[PBEsol] Mn₂ZnC (R3m), (11-20) slab, 8.4 Å film: mean distance to the nearest neighbour = 2.051 Å, distance between the film's outermost nuclei = 7.044 Å, shortest distance between two atoms = 1.847 Å
[r2SCAN] BaSrRu2O6 (I-42m), (100) surface, 11.1 Å film: mean distance to the nearest neighbour = 2.072 Å, distance between the film's outermost nuclei = 10.55 Å, shortest distance between two atoms = 1.835 Å